tetragonal Sc₅Se₄ [I4/m], neutral missing Sc atom (v_Sc) (4-fold site), 27-atom host supercell
functional: PBEsol
N(E) within ~0.4 eV of E_F: 0.805 states/eV per atom